* InLu3N4 in #15: PW91 (remark: doubtful: it includes the strain energy of another functional's geometry) energy relative to the C2/m order with 42% unlike pairs -0.623 meV/atom